Calculated properties

fluorite CaF2, Zn at an interstitial site by DFT-HSE06 (remark: a lower state may be missing; a further charge may be stable; this method missed its lab check) => most positive stable charge 2 e, minimum stable charge state -2 e
GaP (gallium phosphide), Ga-site W by DFT-HSE06 => most positive stable charge 1 e, minimum stable charge state -1 e
α-NbO2, O-site H, 16f site, 3-fold Nb coordination, ⟨d⟩ = 2.04 Å by DD-RSH-CAM (remark: a lower state may be missing; a further charge may be stable; this method missed its lab check) => most positive stable charge 1 e, minimum stable charge state -1 e
zinc-blende CdS in F-43m, Mg at an interstitial site by r²SCAN with HSE06 band edges (remark: a further charge may be stable; a lower state may be missing) => most positive stable charge 2 e, minimum stable charge state 0.00 e
alpha-SnO in P4/nmm, Sn-site Ag by r²SCAN+rVV10 with HSE06 band edges (remark: this method missed its lab check) => most positive stable charge 0.00 e, minimum stable charge state -1 e
HfSiO4 in I4_1/amd, Si-site Ti by DFT-HSE06 (remark: a charge may not be stable; the carriers may be the host's own; this method missed its lab check) => most positive stable charge 2 e, minimum stable charge state -2 e
ordered In0.75Al0.25As in P-43m, In-site Hf, ordered alloy by DFT-HSE06 (remark: this method missed its lab check) => most positive stable charge 1 e, minimum stable charge state 0.00 e
zinc-blende AlP, Al-site Zn by r²SCAN with HSE06 band edges (remark: a further charge may be stable; this method missed its lab check) => most positive stable charge 0.00 e, minimum stable charge state -1 e